Within DFT-r2SCAN, CrFeAl12 in Amm2, orthorhombic is found to have an EFG V_zz (Cr) of 0.95 ×10²¹ V/m², an asymmetry parameter η of the Cr EFG tensor of 0.42, an unsigned quadrupole coupling constant (QCC) of Cr of 3.43 MHz, a max. NQR freq. (Cr) of 1.76 MHz, an EFG V_zz (Fe) of -1.91 ×10²¹ V/m² and an asymmetry parameter η of the Fe EFG tensor of 0.67.

SrHfSiO5 in C2/c, monoclinic was studied in DFT-r2SCAN, where its EFG V_zz (Sr) equals 12.6 ×10²¹ V/m², its asymmetry parameter η of the Sr EFG tensor equals 0.88, its unsigned quadrupole coupling constant (QCC) of Sr equals 93.2 MHz, its max. NQR freq. (Sr) equals 14.5 MHz, its EFG V_zz (Hf) equals -43.7 ×10²¹ V/m² and its asymmetry parameter η of the Hf EFG tensor equals 0.33.

Within DFT-r2SCAN, Ti5AgSb3 in P63/mcm, hexagonal is found to have an EFG V_zz (Ag) of -7.56 ×10²¹ V/m², an asymmetry parameter η of the Ag EFG tensor of 0.41, an EFG V_zz (Sb) of 4.11 ×10²¹ V/m², an asymmetry parameter η of the Sb EFG tensor of 0.24, an unsigned quadrupole coupling constant (QCC) of Sb of 53.9 MHz and a max. NQR freq. (Sb) of 16.0 MHz.

Within DFT-r2SCAN, KLiRuF6 in P312, trigonal is found to have an EFG V_zz (K) of -2.03 ×10²¹ V/m², an asymmetry parameter η of the K EFG tensor of 0.00, an unsigned quadrupole coupling constant (QCC) of K of 2.95 MHz, a max. NQR freq. (K) of 1.48 MHz, an EFG V_zz (Li) of 0.00 ×10²¹ V/m² and an EFG V_zz (Ru) of -25.3 ×10²¹ V/m².